Calculated properties

LaRhTe (space group P6_3/mmc); r2SCAN; intensity reflection coefficient at 450 nm 45 %; intensity reflection coefficient at 550 nm 49 %; intensity reflection coefficient at 633 nm 44 %; intensity reflection coefficient at 650 nm 43 %
NaBiCoF6 (space group P-31c); r²SCAN+U; spacing between the uppermost valence band and the next one of like spin 0.00 eV